First-principles data

Within DFT-r2SCAN, intermetallic MnCu4In (F-43m) (ε_[110] = +3%, uniaxial) is found to have a volume of 13.9 Å³ per atom.
Within DFT-PBEsol, Sr2Sc3InO8 (strontium scandium indium oxide) (Cm) (+2.25% (100) biaxial strain) is found to have a volume of 12.9 Å³ per atom.